orthorhombic PrCu2Si [Cmcm, no. 63] by r²SCAN (remark: −0.65 eV and −0.79 eV on other faces) -> *H2O adsorption energy ΔE from r2SCAN -0.88 eV
cubic Hg2Ir2O7 [Fd-3m, no. 227] by r²SCAN -> shear modulus 84 GPa, Young modulus 220 GPa
MgCd4Te5 [I-4], neutral Te vacancy by r²SCAN+rVV10 -> change in net magnetic moment per vacancy 0.00 Bohr magnetons
monoclinic Sn2Te5 [C2/m, no. 12], H_{i} defect by the study of a defect (r²SCAN+rVV10, against HSE06's band edges) -> defect formation energy at mid-gap under the most favorable growth conditions 1.56 eV
chalcopyrite CuAlSe2 [I-42d] by the study of doping limits (r²SCAN, against HSE06's band edges) -> n-type doping limit below the CBM 1.14 eV, VBM-referenced Fermi energy at the hole-doping limit -0.29 eV, larger of the n-type and p-type doping limits 1.14 eV
CsPrO2 [P63/mmc] by derived from HSE06, and from the study of doping limits (r²SCAN, against HSE06's band edges) -> width of the Fermi-level window between the doping limits 3.06 eV
monoclinic La18Ni12O41 [Cm, no. 8] by r²SCAN -> magnetization M 0.00 μB/atom
B19 WIr [Pmma, no. 51] by RPBE (remark: −0.96 eV on another face) -> N adsorption energy (RPBE) -0.40 eV
cubic Zr4Rh2N [Fd-3m, no. 227] by r²SCAN -> D_calc 8.16 g/cm^3, decomposition energy (negative if stable) -4 meV/atom, cohesive energy 6.60 eV atom⁻¹, Fermi-level density of states 0.88 per eV per atom
Hf3SbN [Cmcm], neutral N vacancy, N-rich by r²SCAN -> formation energy E_f 3.62 eV
tetragonal Ga2SiTe [I-42d, no. 122] by DD-RSH-CAM with spin-orbit coupling -> calculated bandgap energy 1.24 eV
tetragonal ordered Mg0.75Cd0.25Te [P-4m2, no. 115], Li_{i} defect by r²SCAN+rVV10 -> relaxation volume Ω_rel of an interstitial lithium atom 14.5 Å³, change in total cell magnetisation on addition of one lithium atom 0.00 Bohr magnetons
Y4Pt3Ga [Pmm2], (111) surface by r²SCAN -> surface energy 1.13 J/m^2
orthorhombic ordered Ba0.5Ca0.5Sn(021) surface [Cmcm, no. 63] by r²SCAN -> surface energy 0.42 J/m^2
monoclinic InTe2 [C2/m, no. 12] by r²SCAN+rVV10 -> energy of exfoliation 19.0 meV/Å^2, exfoliation energy without dispersion correction 4.37 meV/Å^2
Al4SbAs3 [P-43m] by a search for surface states (r²SCAN+rVV10) -> calculated extension of empty surface states into the gap from the conduction band edge 0.01 eV, calculated energy by which filled surface states extend into the bandgap 0.00 eV, calculated portion of the bandgap spanned by surface states 0.01 eV
orthorhombic SrYPd2 [Amm2, no. 38] by r²SCAN -> shear modulus 23 GPa, Young modulus 61 GPa
orthorhombic BaTe2O6 [Cmcm, no. 63], Mo_{Te} defect by r²SCAN, against HSE06's band edges -> donor depth below E_c 2.44 eV, acceptor level position above E_v 2.47 eV, depth ΔE of the deepest defect level from the closer of E_c and E_v 0.90 eV
ScCrO3 [Pnma] by r²SCAN -> bulk modulus B 219 GPa
orthorhombic Ti3O3N2 [Cmcm, no. 63] by the study of doping limits (r²SCAN+rVV10, against HSE06's band edges) -> n-type doping limit below the CBM 0.81 eV, VBM-referenced Fermi energy at the hole-doping limit 2.00 eV
cubic Nb6ReAu(210) surface [Pm-3, no. 200] by r²SCAN -> vacuum work function 4.13 eV
chalcopyrite magnesium silicon arsenide(110) surface [I-42d, no. 122] by the study of adsorption in HSE06 (starting from r²SCAN's structures) -> hybrid-DFT (HSE06) adsorption energy for *O 0.11 eV, hybrid-DFT (HSE06) adsorption energy for *S -0.24 eV, difference in adsorption energies (O minus S) at the HSE06 level 0.35 eV
triclinic Ca5Co3Si4O16 [P-1, no. 2] by r²SCAN+U -> bulk modulus B 112 GPa
cubic WRu2Zn(221) surface [Fm-3m, no. 225] by r²SCAN -> vacuum work function 4.54 eV
Sc3SbS [Pnma], (102) surface by r²SCAN+rVV10 -> surface energy 1.30 J/m^2
monoclinic Ag2HgSnTe2S2 [C2, no. 5] by r²SCAN -> magnetization M 0.00 μB/atom
kyawthuite (bismuth antimonate) by an optimally tuned hybrid (PBE-based, with a spin-orbit correction) -> calculated lowest direct band gap minus fundamental band gap from the optimally tuned hybrid 0.10 eV
tetragonal Mo5Ge3 [I4/mcm, no. 140] by r²SCAN -> volume 15.0 Å^3/atom
tetragonal Bi3O2Se3 [I4/mmm, no. 139], C_{i} defect by a hydrogen-like model (on r²SCAN+rVV10's band mass) (remark: a hydrogen-like estimate) -> donor depth below E_c 0.00 eV
Ba2GeSe4 [P21/m] by r²SCAN -> shear modulus 14 GPa, Young modulus 36 GPa
cubic Ti3InO(111) surface [Pm-3m, no. 221] by r²SCAN -> surface energy 1.42 J/m^2
trigonal RbK2ScV2O8 [P-3m1, no. 164] by r²SCAN -> D_calc 3.35 g/cm^3, decomposition energy (negative if stable) -13 meV/atom, cohesive energy 5.55 eV atom⁻¹